According to DFT (r2SCAN), dimagnesium iron hexahydride (Mg2FeH6) (space group #225) (remark: doubtful) has a frequency of the lowest Γ-point optical mode (negative values denote imaginary frequencies) of 195.2 cm⁻¹.